Calculations on near-interfacial V_O defect with one Se atom added, a-SiO2 on a-InGaZnO4, model #2 (1.2 Å into the amorphous InGaZnO4 from interface 1) with DFT-HSE06 (remark: one site in one model; the defect moves or rebonds away from this site; a nearby site is lower; a lower structure may be missing; its depth differs with its charge; not checked against measurements) yield a passivation reaction energy (negative if exothermic) exchanging atoms with trigonal Se (Fermi level at mid-gap of amorphous InGaZnO4) of 1.08 eV and a passivation reaction energy (negative if exothermic) from H2Se, releasing H2, Fermi level at mid-gap of amorphous InGaZnO4 of 1.07 eV.